DFT results

At the r2SCAN meta-GGA level, LaRu2SnP (P4/nmm, No. 129) shows an electrons per atom (filled shells, Sn 5s) of 1.3, a band centre from the Fermi level (filled shells, Sn 5s) of -8.13 eV, an electrons per atom (filled shells, Sn 5p) of 2.6, a band centre from the Fermi level (filled shells, Sn 5p) of -3.73 eV, an electrons per atom (filled shells, P 3p) of 3.4 and a band centre from the Fermi level (filled shells, P 3p) of -4.82 eV.
According to r2SCAN meta-GGA, TaNb14Pd (Cmmm) has an electrons per atom (filled shells, Ta 5d) of 4.0, a band centre from the Fermi level (filled shells, Ta 5d) of -1.66 eV, an electrons per atom (filled shells, Nb 4d) of 4.2, a band centre from the Fermi level (filled shells, Nb 4d) of -1.71 eV, an electrons per atom (filled shells, Pd 4d) of 9.1 and a band centre from the Fermi level (filled shells, Pd 4d) of -3.91 eV.
According to r²SCAN+U+rVV10, RbLiCoI4 (P21/m) has an electrons per atom (filled shells, Rb 4p) of 6.0, a band centre from the valence band top (filled shells, Rb 4p) of -10.51 eV, an electrons per atom (filled shells, Co 3d) of 7.4, a band centre from the valence band top (filled shells, Co 3d) of -3.95 eV, an electrons per atom (filled shells, I 5p) of 5.6 and a band centre from the valence band top (filled shells, I 5p) of -1.66 eV.
At the r²SCAN+rVV10 level, SrPb2US6 (R3) shows an electrons per atom (filled shells, Pb 6s) of 1.9, a band centre from the valence band top (filled shells, Pb 6s) of -6.38 eV, an electrons per atom (filled shells, Pb 6p) of 1.5, an electrons per atom (filled shells, U 6d) of 2.8, an electrons per atom (filled shells, U 5f) of 2.8 and a band centre from the valence band top (filled shells, U 5f) of -1.15 eV.
At the r2SCAN meta-GGA level, HfIr4Zn2Sn (P4/mmm, No. 123) shows an electrons per atom (filled shells, Hf 5d) of 3.1, a band centre from the Fermi level (filled shells, Hf 5d) of -3.59 eV, an electrons per atom (filled shells, Ir 5d) of 8.3, a band centre from the Fermi level (filled shells, Ir 5d) of -2.96 eV, an electrons per atom (filled shells, Zn 3d) of 10 and a band centre from the Fermi level (filled shells, Zn 3d) of -7.49 eV.
According to r²SCAN+U, K2Pu2O7 (P21/m, No. 11) has an electrons per atom (filled shells, O 2p) of 4.5 and a band centre from the valence band top (filled shells, O 2p) of -3.07 eV.
According to r2SCAN meta-GGA, Sr3Ca2Ag (P-1) has an electrons per atom (filled shells, Ag 4d) of 9.9 and a band centre from the Fermi level (filled shells, Ag 4d) of -4.96 eV.
At the r2SCAN meta-GGA level, Pa2PN5 (C2/c) shows an electrons per atom (filled shells, Pa 6d) of 1.9, a band centre from the valence band top (filled shells, Pa 6d) of -3.40 eV, an electrons per atom (filled shells, Pa 5f) of 1.5, a band centre from the valence band top (filled shells, Pa 5f) of -1.65 eV, an electrons per atom (filled shells, P 3p) of 1.1 and a band centre from the valence band top (filled shells, P 3p) of -5.02 eV.
According to r2SCAN meta-GGA, CaYAg2Ga4 (Amm2) has an electrons per atom (filled shells, Ga 4p) of 2.5 and a band centre from the Fermi level (filled shells, Ga 4p) of -2.92 eV.
According to r2SCAN meta-GGA, VMn2Rh (P4/mmm, No. 123) has an electrons per atom (filled shells, V 3d) of 3.9, a band centre from the Fermi level (filled shells, V 3d) of -1.59 eV, an electrons per atom (filled shells, Mn 3d) of 5.7, a band centre from the Fermi level (filled shells, Mn 3d) of -2.39 eV, an electrons per atom (filled shells, Rh 4d) of 8.4 and a band centre from the Fermi level (filled shells, Rh 4d) of -2.74 eV.
At the r2SCAN meta-GGA level, Ta2Ru3Si2 (R3m, No. 160) shows an electrons per atom (filled shells, Ta 5d) of 3.8, a band centre from the valence band top (filled shells, Ta 5d) of -3.02 eV, an electrons per atom (filled shells, Ru 4d) of 7.4, a band centre from the valence band top (filled shells, Ru 4d) of -2.96 eV, an electrons per atom (filled shells, Si 3p) of 2.8 and a band centre from the valence band top (filled shells, Si 3p) of -3.89 eV.
At the r²SCAN+rVV10 level, Rb5Au2OCl (Immm, No. 71) shows an electrons per atom (filled shells, Cl 3p) of 5.8 and a band centre from the valence band top (filled shells, Cl 3p) of -4.11 eV.
According to r²SCAN+rVV10, La6FeBr10 (P41) has an electrons per atom (filled shells, Br 4p) of 5.3 and a band centre from the valence band top (filled shells, Br 4p) of -4.85 eV.
At the r²SCAN+rVV10 level, La5PdSe8 (I-4) shows an electrons per atom (filled shells, La 5d) of 1.8, an electrons per atom (filled shells, La 4f) of 0.2, a band centre from the valence band top (filled shells, La 4f) of -1.77 eV, an electrons per atom (filled shells, Pd 4d) of 9.2, a band centre from the valence band top (filled shells, Pd 4d) of -1.33 eV and an electrons per atom (filled shells, Se 4p) of 4.6.
According to r²SCAN+rVV10, Y4PSe2 (R-3m, No. 166) has an electrons per atom (filled shells, Y 4d) of 2.1, a band centre from the Fermi level (filled shells, Y 4d) of -2.90 eV, an electrons per atom (filled shells, P 3p) of 3.9, a band centre from the Fermi level (filled shells, P 3p) of -3.41 eV, an electrons per atom (filled shells, Se 4p) of 4.6 and a band centre from the Fermi level (filled shells, Se 4p) of -4.82 eV.
At the r²SCAN+rVV10 level, Yb(O2)F2 (C2/m, No. 12) shows an electrons per atom (filled shells, Yb 5d) of 0.9, a band centre from the valence band top (filled shells, Yb 5d) of -5.76 eV, an electrons per atom (filled shells, Yb 4f) of 13.2, a band centre from the valence band top (filled shells, Yb 4f) of -1.53 eV, an electrons per atom (filled shells, O 2p) of 4.0 and a band centre from the valence band top (filled shells, O 2p) of -4.84 eV.
According to r²SCAN+rVV10, TlAuBr3 (Cmc21) has an electrons per atom (filled shells, Tl 6s) of 2.0, a band centre from the Fermi level (filled shells, Tl 6s) of -4.35 eV, an electrons per atom (filled shells, Tl 6p) of 0.8, an electrons per atom (filled shells, Au 5d) of 9.4, a band centre from the Fermi level (filled shells, Au 5d) of -3.87 eV and an electrons per atom (filled shells, Br 4p) of 5.3.
At the r²SCAN+U level, Pb2CoTeO6 (R-3, No. 148) shows an electrons per atom (filled shells, Pb 6s) of 1.9, a band centre from the valence band top (filled shells, Pb 6s) of -5.56 eV, an electrons per atom (filled shells, Pb 6p) of 0.9, a band centre from the valence band top (filled shells, Pb 6p) of -3.36 eV, an electrons per atom (filled shells, Co 3d) of 7.1 and a band centre from the valence band top (filled shells, Co 3d) of -2.71 eV.
According to r2SCAN meta-GGA, Ti5Co4In (P4/mmm, No. 123) has an electrons per atom (filled shells, Ti 3d) of 2.9, a band centre from the Fermi level (filled shells, Ti 3d) of -2.10 eV, an electrons per atom (filled shells, Co 3d) of 7.8, a band centre from the Fermi level (filled shells, Co 3d) of -2.64 eV, an electrons per atom (filled shells, In 5s) of 1.1 and a band centre from the Fermi level (filled shells, In 5s) of -6.21 eV.
At the r²SCAN+rVV10 level, BiSn5Te4 (I4/mmm, No. 139) shows an electrons per atom (filled shells, Sn 5p) of 2.1, an electrons per atom (filled shells, Te 5s) of 1.8, a band centre from the Fermi level (filled shells, Te 5s) of -11.53 eV, an electrons per atom (filled shells, Te 5p) of 4.3 and a band centre from the Fermi level (filled shells, Te 5p) of -3.07 eV.
At the r²SCAN+rVV10 level, Fr5KBr6 (C2/m) shows an electrons per atom (filled shells, K 3p) of 6.0, a band centre from the valence band top (filled shells, K 3p) of -11.63 eV, an electrons per atom (filled shells, Br 4p) of 5.8 and a band centre from the valence band top (filled shells, Br 4p) of -0.35 eV.
According to r2SCAN meta-GGA, Ba3Sc2O5Te (P4/mmm, No. 123) has an electrons per atom (filled shells, Ba 5p) of 5.9, a band centre from the valence band top (filled shells, Ba 5p) of -12.24 eV, an electrons per atom (filled shells, Sc 3d) of 1.3, a band centre from the valence band top (filled shells, Sc 3d) of -3.52 eV, an electrons per atom (filled shells, O 2p) of 5.1 and a band centre from the valence band top (filled shells, O 2p) of -3.03 eV.
According to r2SCAN meta-GGA, Ag2Au5Ga (Pbam, No. 55) has an electrons per atom (filled shells, Ga 4p) of 2.5 and a band centre from the Fermi level (filled shells, Ga 4p) of -4.34 eV.
At the r2SCAN meta-GGA level, Li4Sn3S8 (R-3m, No. 166) shows an electrons per atom (filled shells, Sn 5s) of 1.1, a band centre from the valence band top (filled shells, Sn 5s) of -7.65 eV, an electrons per atom (filled shells, Sn 5p) of 2.0, an electrons per atom (filled shells, S 3p) of 4.8 and a band centre from the valence band top (filled shells, S 3p) of -1.89 eV.
At the r2SCAN meta-GGA level, Sc6AuSb2 (P-62m, No. 189) shows an electrons per atom (filled shells, Sb 5p) of 4.1 and a band centre from the Fermi level (filled shells, Sb 5p) of -3.47 eV.
At the r²SCAN+U level, MnGaRuO6 (P42nm, No. 102) shows an electrons per atom (filled shells, Ru 4d) of 5.5, a band centre from the Fermi level (filled shells, Ru 4d) of -4.45 eV, an electrons per atom (filled shells, O 2p) of 4.9 and a band centre from the Fermi level (filled shells, O 2p) of -3.61 eV.
According to r²SCAN+rVV10, Na3Sr3Bi2P (P-62m) has an electrons per atom (filled shells, Bi 6s) of 1.8, a band centre from the valence band top (filled shells, Bi 6s) of -9.74 eV, an electrons per atom (filled shells, Bi 6p) of 4.9, a band centre from the valence band top (filled shells, Bi 6p) of -1.15 eV, an electrons per atom (filled shells, P 3p) of 4.8 and a band centre from the valence band top (filled shells, P 3p) of -1.32 eV.
According to r2SCAN meta-GGA, Nb2S3 (P21/m, No. 11) has an electrons per atom (filled shells, Nb 4d) of 4.1, a band centre from the Fermi level (filled shells, Nb 4d) of -3.22 eV, an electrons per atom (filled shells, S 3p) of 4.4 and a band centre from the Fermi level (filled shells, S 3p) of -4.23 eV.
At the r2SCAN meta-GGA level, YBiSn2O7 (Imma) shows an electrons per atom (filled shells, Y 4d) of 1.1, a band centre from the valence band top (filled shells, Y 4d) of -2.79 eV, an electrons per atom (filled shells, Bi 6s) of 1.9, a band centre from the valence band top (filled shells, Bi 6s) of -8.04 eV, an electrons per atom (filled shells, Bi 6p) of 1.2 and a band centre from the valence band top (filled shells, Bi 6p) of -3.70 eV.
According to r2SCAN meta-GGA, YPd5Al7 (Imm2, No. 44) has an electrons per atom (filled shells, Y 4d) of 2.1, a band centre from the Fermi level (filled shells, Y 4d) of -2.44 eV, an electrons per atom (filled shells, Pd 4d) of 9.3, a band centre from the Fermi level (filled shells, Pd 4d) of -3.86 eV, an electrons per atom (filled shells, Al 3p) of 2.2 and a band centre from the Fermi level (filled shells, Al 3p) of -3.62 eV.
According to r²SCAN+rVV10, NaLiPaTe3 (Cmcm, No. 63) has an electrons per atom (filled shells, Pa 6d) of 2.6, an electrons per atom (filled shells, Pa 5f) of 1.8, a band centre from the valence band top (filled shells, Pa 5f) of -0.69 eV, an electrons per atom (filled shells, Te 5s) of 1.7, a band centre from the valence band top (filled shells, Te 5s) of -10.79 eV and an electrons per atom (filled shells, Te 5p) of 4.6.
According to r2SCAN meta-GGA, Pd4Zn3In2 (C2/m, No. 12) has an electrons per atom (filled shells, In 5p) of 2.6 and a band centre from the Fermi level (filled shells, In 5p) of -3.84 eV.